perovskite SrTiO3 with 1 C for Ti in 8 formula units, stress-free, space group P1, pseudocubic axes a ≤ b ≤ c | DFT-PBEsol (remark: not checked against measurements; the cell is polar, so this may be a frozen ferroelectric's response; omits the quantum motion that keeps real SrTiO3 non-polar; includes local shifts around the defects) | P$_{ion}$ (formal charges) 34.0 μC/cm2
θ-CuAl$_2$ (101)[010] symmetric tilt grain boundary with Mo replacing Al, solute concentration per unit boundary area: 4.34 nm⁻² | PBEsol + Landauer transport (remark: the same calculation in r2SCAN missed its lab check on pure metals' clean boundaries; a lower structure of the clean boundary exists; the solute changed the boundary's structure; may not be converged) | increase in resistance-area product over the clean boundary 1.12 fΩ m² | specific resistance 1.76 fΩ m² | mean electron reflection probability 64.1 % | conductance per area from the Landauer formula 0.3639 ×10¹⁵ S/m²